The (110) face of Co2Fe (space group C2/m, monoclinic) (3.4 Å film) was studied in DFT-PBEsol, where its N(E) within ~0.2 eV of E_F equals 0.953 states/eV per atom, its spin polarization near the Fermi level equals -69.04 % and its maximum spin magnetic moment on a single atom equals 2.936 μ_B. Within DFT-r2SCAN, the (100) surface of Pt2Ni (space group I4/mmm) (8.1 Å film) is found to have a N(E) within ~0.2 eV of E_F of 0.904 states/eV per atom, a spin polarization near the Fermi level of -37.71 % and a maximum spin magnetic moment on a single atom of 1.199 μ_B.